crystal	space group	method	remark	mean distance from Ca to its 6 nearest neighbours [Å]	mean distance from Ba to its 6 nearest neighbours [Å]
BaCaMn4Bi4	Pm, #6	r2SCAN	not the ground state	3.367	3.491